Calculated properties

* Pd4Cu3 (C2/m): DFT (r2SCAN) (remark: elastically unstable) elastic stiffness constant C11 243 GPa, elastic stiffness constant C12 113 GPa, elastic stiffness constant C13 152 GPa, elastic stiffness constant C22 276 GPa, elastic stiffness constant C23 92.8 GPa, elastic stiffness constant C33 273 GPa
* C6H15NO4 (C2): r²SCAN+rVV10 (remark: elastically unstable) elastic stiffness constant C46 -3.0 GPa
* C6H13CdNO9 (P21): r²SCAN+rVV10 elastic stiffness constant C44 7.9 GPa, elastic stiffness constant C55 15.2 GPa, elastic stiffness constant C66 14.0 GPa, elastic stiffness constant C15 3.6 GPa, elastic stiffness constant C25 -0.2 GPa, elastic stiffness constant C35 2.8 GPa
* Al3InLa2Pt4 (P-4m2): DFT (r2SCAN) elastic stiffness constant C11 151 GPa, elastic stiffness constant C12 89.5 GPa, elastic stiffness constant C13 114 GPa, elastic stiffness constant C33 154 GPa, elastic stiffness constant C44 31.7 GPa, elastic stiffness constant C66 2.3 GPa
* Ba3NiSb2O9 (P63/mmc): r²SCAN+U elastic stiffness constant C11 204 GPa, elastic stiffness constant C12 76.3 GPa, elastic stiffness constant C13 62.8 GPa, elastic stiffness constant C33 236 GPa, elastic stiffness constant C44 36.8 GPa
* In2Mg5 (Ibam): DFT (r2SCAN) elastic stiffness constant C11 74.5 GPa, elastic stiffness constant C12 29.7 GPa, elastic stiffness constant C13 34.3 GPa, elastic stiffness constant C22 68.7 GPa, elastic stiffness constant C23 32.4 GPa, elastic stiffness constant C33 67.7 GPa
* C4H6ClLiN2 (Pca21): r²SCAN+rVV10 elastic stiffness constant C11 10.5 GPa, elastic stiffness constant C12 9.6 GPa, elastic stiffness constant C13 3.0 GPa, elastic stiffness constant C22 27.3 GPa, elastic stiffness constant C23 3.7 GPa, elastic stiffness constant C33 15.3 GPa
* AuCu4Ga3Y2 (P-4m2): DFT (r2SCAN) elastic stiffness constant C11 128 GPa, elastic stiffness constant C12 88.9 GPa, elastic stiffness constant C13 99.7 GPa, elastic stiffness constant C33 139 GPa, elastic stiffness constant C44 37.2 GPa, elastic stiffness constant C66 35.8 GPa